Formula & Case & Theory & Remark & Result \\
\hline
a-Si$_{3}$N$_{4}$ with 4.3 NH$_{2}$/nm² and 4.3 NH/nm² & reaction [C4H10O3Si]H* + Hf(NMe2)4 → [C4H10O3Si]Hf(NMe2)3* + HNMe2 (Hf(NMe2)4 = tetrakis(dimethylamido)hafnium) at a full inhibitor layer of butyltrihydroxysilane (bound by Si(nBu)(OH)3 + NH2* → SiC4H11O3* + NH3; 3.4 per nm²), 1.16 nm² periodic slab model & HSE06-D3(BJ)//r²SCAN+rVV10 & not checked against measurements; its edge-sharing tetrahedra may be unusually reactive; one patch of a glass that a learned potential made; the slab has a lower form & transition-state energy relative to the separated reactants -0.07 eV; activation barrier relative to the adsorbed state 0.71 eV; ΔE, separated reactants → adsorbed products -1.02 eV; reaction energy to the fully separated products, referenced to the separated reactants -0.95 eV \\
amorphous SiO$_{2}$ film surface with an areal OH density of 4.1/nm² & reaction O-[C2H6ClSi]* + MoO2Cl2 → O-MoOCl2(O[C2H6ClSi])* at a full inhibitor layer of dichlorodimethylsilane (bound by SiMe2Cl2 + H* → SiC2H6Cl* + HCl; 2.8 per nm²), less one molecule per cell,, 1.45 nm² periodic slab model & optB88-vdW//r²SCAN+rVV10 & not checked against measurements; an unconfirmed saddle; one patch of a glass that a learned potential made; the slab has a lower form & transition-state energy relative to the separated reactants 1.19 eV; activation barrier relative to the adsorbed state 1.95 eV \\
amorphous Ta$_{2}$O$_{5}$ film surface with an areal OH density of 4.7/nm² & reaction O-H* + Ru(tmm)(CO)3 → O-Ru(CO)3(tmm·H)* (Ru(tmm)(CO)3 = tricarbonyl(trimethylenemethane)ruthenium) at a full inhibitor layer of acetylacetone (enol) (bound by Hacac + OH* → C5H7O2* + H2O; 3.1 per nm²), 1.27 nm² periodic slab model & optB88-vdW//r²SCAN+rVV10 & not checked against measurements; one patch of a glass that a learned potential made; the slab has a lower form & transition-state energy relative to the separated reactants 0.99 eV; activation barrier relative to the adsorbed state 1.88 eV; change in transition-state energy on inhibition, inhibited minus uninhibited, most favourable site on each surface 0.92 eV; ΔE, separated reactants → adsorbed products -0.15 eV \\
borosilicate glass with four B to 15 Si (modelled as Si30B8O72) & reaction Si-O + H2O → Si-OH + H-O of one molecule with one Si-O bond, at one 1.63 Å bond picked as typical, with the attacked Si bonded to 4 O, and the leaving O to 2 Si at an angle of 124° to the bond & PBE0-D3(BJ) on r²SCAN+rVV10 geometries & barely checked against measurements; the glass is a bond-switching model; probably about 0.2 eV too low, to judge by coupled cluster on molecules; a higher saddle may lie on the way & E$_{TS}$ (vs. free gas + empty glass) 1.32 eV; reaction barrier measured from the molecule's most stable state beside the bond 1.84 eV \\
bare Cu(111) & reaction HfCp(NMe2)3 → C11H22HfN3* + H* (by C-H scission; HfCp(NMe2)3 = (cyclopentadienyl)tris(dimethylamido)hafnium) at a full inhibitor layer of CF3COOH (bound by CF3COOH → C2O2F3* + ½ H2; 6.1 per nm²), less one molecule per cell,, 1.48 nm² cell & rev-vdW-DF2//r²SCAN+rVV10 & not checked against measurements; an unconfirmed saddle; the inhibitors move aside, over an unknown barrier & transition-state energy relative to the separated reactants 0.20 eV; change in transition-state energy on inhibition, inhibited minus uninhibited, most favourable site on each surface 0.55 eV \\
amorphous HfO$_{2}$ film surface with an areal OH density of 6.7/nm² & reaction O-H* + Hf(NMe2)4 → O-Hf(NMe2)3* + HNMe2 (Hf(NMe2)4 = tetrakis(dimethylamido)hafnium) at a full inhibitor layer of pivalic acid (bound by tBuCOOH + OH* → C5H9O2* + H2O; 3.3 per nm²), 1.19 nm² periodic slab model & ωB97M-V//r²SCAN+rVV10 & not checked against measurements; a surface atom is drawn up, over an unknown barrier; an unconfirmed saddle; one patch of a glass that a learned potential made & transition-state energy relative to the separated reactants 1.91 eV; activation barrier relative to the adsorbed state 2.63 eV; change in transition-state energy on inhibition, inhibited minus uninhibited, most favourable site on each surface 4.04 eV \\
clean (100) surface of TiN & reaction [C4H12NSi]* + Hf(NMe2)4 → NMe2* + [C4H12NSi]Hf(NMe2)3* (Hf(NMe2)4 = tetrakis(dimethylamido)hafnium) at a full inhibitor layer of bis(dimethylamino)dimethylsilane (bound by SiMe2(NMe2)2 → SiC4H12N* + C2H6N*; 1.1 per nm²), less one molecule per cell,, 1.78 nm² periodic slab model & optB88-vdW//r²SCAN+rVV10 & not checked against measurements; from a constrained structure, not a true saddle; its electronic state is in doubt & transition-state energy relative to the separated reactants 2.08 eV; activation barrier relative to the adsorbed state 4.97 eV \\
amorphous Al2O3 with 7.2 OH per nm² & reaction [C6H13S]* + MoO2Cl2 → Cl* + [C6H13S]MoO2Cl at a full inhibitor layer of hexanethiol (bound by HexSH + OH* → C6H13S* + H2O; 4.5 per nm²), less one molecule per cell,, 1.11 nm² cell & rev-vdW-DF2//r²SCAN+rVV10 & not checked against measurements; from a constrained structure, not a true saddle; one patch of a glass that a learned potential made; the products lie above the transition state; the slab has a lower form; the top may be a constrained point on the way into the layer & transition-state energy relative to the separated reactants 0.19 eV \\
Cu$_{2}$O(100) with a bridging OH density of 5.6 nm⁻², as a model of the native oxide on Cu & reaction O-H* + MoF6 → O-MoF5* + HF, 1.43 nm² periodic slab model & r²SCAN+rVV10 & this method missed its lab check on barriers; a spin crossing wasn't calculated & transition-state energy relative to the separated reactants -1.12 eV \\
silicon-rich hydrogenated amorphous silicon nitride (SiN:H) with 13% H (modelled as Si52N56H16) & reaction Si-N + HF → Si-F + H-N of one molecule with one Si-N bond, mean over 3 typical bonds & rev-vdW-DF2 on r²SCAN+rVV10 geometries & barely checked against measurements; the glass is a bond-switching model; probably about 0.2 eV too low, to judge by coupled cluster on molecules; many such bonds gave no path; at some sites the attacked bond doesn't fully break; at some sites a higher saddle may lie on the way & E$_{TS}$ (vs. free gas + empty glass) 0.90 eV; reaction barrier measured from the molecule's most stable state beside the bond 1.25 eV \\
bare W(110) & reaction Mo(C6H6)2 → C12H11Mo* + H* (by C-H scission) at a full inhibitor layer of aniline (bound by aniline → C6H6N* + ½ H2; 2.0 per nm²), 1.48 nm² cell & r²SCAN+rVV10 & not checked against measurements; a spectator ligand has slipped on or left its metal; a structure isn't fully relaxed; an unconfirmed saddle; other bonds change too & transition-state energy relative to the separated reactants 0.36 eV; change in transition-state energy on inhibition, inhibited minus uninhibited, most favourable site on each surface 4.21 eV \\
AlN(0001) with 3/4 ML NH$_{2}$ and 1/4 ML NH$_{3}$ on the top-layer Al atoms & reaction Mo(PhEt)2 → Mo(PhEt)* + PhEt (Mo(PhEt)2 = bis(ethylbenzene)molybdenum), 1.00 nm² periodic slab model & HSE06-D3(BJ)//r²SCAN+rVV10 & r2SCAN+rVV10 missed its lab check on barriers; a lower path may exist; a structure isn't fully relaxed; from a constrained structure, not a true saddle; the polar slab has an unscreened field & transition-state energy relative to the separated reactants 0.52 eV \\
vitreous Zr$_{2}$Al$_{2}$O$_{7}$ & reaction Al-O + NH3 → Al-NH2 + H-O of one molecule with one Al-O bond, single site picked for low TS energy, d(Al–O) = 1.83 Å, attacked Al coordination 5 O, leaving O coordination 2 Al + 1 Zr, angles to the bond at that O = 111°, 127° & PBE0-D3(BJ) on r²SCAN+rVV10 geometries & barely checked against measurements; a learned potential made the glass; other bonds change too; probably about 0.2 eV too low, to judge by coupled cluster on molecules; the search is unsure in glasses with a metal; the attacked bond doesn't fully break & E$_{TS}$ (vs. free gas + empty glass) 0.86 eV; reaction barrier measured from the molecule's most stable state beside the bond 1.29 eV \\
amorphous MoO$_{3}$ surface bearing 4.1 OH groups per square nanometer, a model of the native oxide on Mo metal & reaction Ru(tmm)(CO)3 → Ru(tmm)(CO)2* + CO (Ru(tmm)(CO)3 = tricarbonyl(trimethylenemethane)ruthenium) at a full inhibitor layer of acetic acid (bound by AcOH + OH* → C2H3O2* + H2O; 4.1 per nm²), 1.46 nm² periodic slab model & HSE06-D3(BJ)//r²SCAN+rVV10 & not checked against measurements; from a constrained structure, not a true saddle; one patch of a glass that a learned potential made; the reference layer relaxed to a lower form & transition-state energy relative to the separated reactants 1.12 eV; change in transition-state energy on inhibition, inhibited minus uninhibited, most favourable site on each surface -0.20 eV \\
porous organosilicate glass (SiCOH) with two methyl groups to three Si (modelled as Si27C18O45H54) & reaction Si-O + H2O → Si-OH + H-O of one molecule with one Si-O bond, at one 1.61 Å bond picked for a low transition state, with the attacked Si bonded to 4 O, and the leaving O to 2 Si at an angle of 133° to the bond & PBE0-D3(BJ) on r²SCAN+rVV10 geometries & barely checked against measurements; the glass is a bond-switching model; probably about 0.2 eV too low, to judge by coupled cluster on molecules & E$_{TS}$ (vs. free gas + empty glass) 1.05 eV; reaction barrier measured from the molecule's most stable state beside the bond 1.43 eV \\
bare Ru(0001) & reaction Hf(NMe2)4 → Hf(NMe2)3* + NMe2* (Hf(NMe2)4 = tetrakis(dimethylamido)hafnium) at a full inhibitor layer of chlorotrimethylsilane (bound by SiMe3Cl → SiC3H8Cl* + ½ H2; 1.9 per nm²), 1.57 nm² cell & rev-vdW-DF2//r²SCAN+rVV10 & not checked against measurements; an unconfirmed saddle; other bonds change too; the inhibitors move aside, over an unknown barrier & transition-state energy relative to the separated reactants -1.17 eV; change in transition-state energy on inhibition, inhibited minus uninhibited, most favourable site on each surface 1.39 eV \\
pristine Co(0001) & reaction [C5H14NSi]* + Ru(EtCp)2 → EtCp* + [C5H14NSi]Ru(EtCp)* (Ru(EtCp)2 = bis(ethylcyclopentadienyl)ruthenium) at a full inhibitor layer of (dimethylamino)trimethylsilane (bound by SiMe3(NMe2) → SiC5H14N* + ½ H2; 2.0 per nm²), 1.47 nm² periodic slab model & optB88-vdW//r²SCAN+rVV10 & not checked against measurements; a structure isn't fully relaxed; from a constrained structure, not a true saddle & transition-state energy relative to the separated reactants 1.79 eV; activation barrier relative to the adsorbed state 2.89 eV \\
amorphous Si$_{36}$O$_{75}$H$_{6}$ cell representing SiO$_{2}$ with one OH per six silicon atoms & reaction Si-O + HF → Si-F + H-O of one molecule with one Si-O bond, single 1.61 Å bond picked for low TS energy, attacked Si 4-fold coordinated by O, leaving O 2-fold coordinated by Si, bond angle at that O 130° & PBE0-D3(BJ) on r²SCAN+rVV10 geometries & barely checked against measurements; the glass is a bond-switching model; probably about 0.2 eV too low, to judge by coupled cluster on molecules; the attacked bond doesn't fully break & E$_{TS}$ (vs. free gas + empty glass) 0.60 eV; reaction barrier measured from the molecule's most stable state beside the bond 1.02 eV \\
amorphous InGaZnO4 with 6.9 OH per nm² & reaction O-H* + Hf(NMe2)4 → O-Hf(NMe2)3* + HNMe2 (Hf(NMe2)4 = tetrakis(dimethylamido)hafnium) at a full inhibitor layer of (dimethylamino)trimethylsilane (bound by SiMe3(NMe2) + H* → SiC3H9* + C2H7N; 3.4 per nm²), less one molecule per cell,, 1.16 nm² cell & HSE06-D3(BJ)//r²SCAN+rVV10 & not checked against measurements; one patch of a glass that a learned potential made; the slab has a lower form & transition-state energy relative to the separated reactants 0.28 eV; activation barrier relative to the adsorbed state 1.16 eV; change in transition-state energy on inhibition, inhibited minus uninhibited, most favourable site on each surface 2.25 eV; ΔE, separated reactants → adsorbed products -0.37 eV; reaction energy to the fully separated products, referenced to the separated reactants -0.58 eV \\
bare Mo(110) & reaction [C6H17N2Si]* + Mo(NtBu)2(NMe2)2 → NMe2* + [C6H17N2Si]Mo(NtBu)2(NMe2)* (Mo(NtBu)2(NMe2)2 = bis(tert-butylimido)bis(dimethylamido)molybdenum) at a full inhibitor layer of bis(dimethylamino)dimethylsilane (bound by SiMe2(NMe2)2 → SiC6H17N2* + ½ H2; 2.0 per nm²), 1.54 nm² cell & optB88-vdW//r²SCAN+rVV10 & not checked against measurements; a higher saddle may lie on the way; from a constrained structure, not a true saddle & transition-state energy relative to the separated reactants 2.51 eV; activation barrier relative to the adsorbed state 3.53 eV \\
a-SiCN:H (39 at.% H, Si$_{36}$N$_{22}$C$_{28}$H$_{54}$) & reaction Si-CH3 + HBr → Si-Br + CH4 of one molecule with one Si-CH3 bond, at one 1.87 Å bond taken as typical, where the attacked silicon bonds to 1 H and 3 C and the departing carbon to 3 H and 1 Si, making angles of 105°, 113° and 114° with the bond & r²SCAN+rVV10 & barely checked against measurements; the glass is a bond-switching model; probably about 0.2 eV too low, to judge by coupled cluster on molecules; a higher saddle may lie on the way & E$_{TS}$ (vs. free gas + empty glass) 0.94 eV; reaction barrier measured from the molecule's most stable state beside the bond 1.09 eV \\
vitreous HfSiO$_{4}$ & reaction Hf-O + H2 → Hf-H + H-O of one molecule with one Hf-O bond, average of 3 typical bonds & r²SCAN on r²SCAN+rVV10 geometries & barely checked against measurements; a learned potential made the glass; probably about 0.2 eV too low, to judge by coupled cluster on molecules; the search is unsure in glasses with a metal; at some sites the attacked bond doesn't fully break & E$_{TS}$ (vs. free gas + empty glass) 1.99 eV \\
phosphosilicate glass with one P to eight Si (modelled as Si32P4O74) & reaction P=O + H2O → P(OH)-OH of one molecule with one P=O bond, lowest found in a search over such bonds & r²SCAN on r²SCAN+rVV10 geometries & barely checked against measurements; the glass is a bond-switching model; probably about 0.2 eV too low, to judge by coupled cluster on molecules & E$_{TS}$ (vs. free gas + empty glass) 0.90 eV \\
amorphous TiO$_{2}$ film surface with an areal OH density of 4.1/nm² & reaction O-H* + MoO2Cl2 → O-MoO2Cl* + HCl at a full inhibitor layer of acetylacetone (enol) (bound by Hacac + OH* → C5H7O2* + H2O; 2.0 per nm²), less one molecule per cell,, 1.46 nm² periodic slab model & optB88-vdW//r²SCAN+rVV10 & not checked against measurements; from a constrained structure, not a true saddle; one patch of a glass that a learned potential made & transition-state energy relative to the separated reactants -0.46 eV; activation barrier relative to the adsorbed state 0.61 eV; change in transition-state energy on inhibition, inhibited minus uninhibited, most favourable site on each surface 0.32 eV \\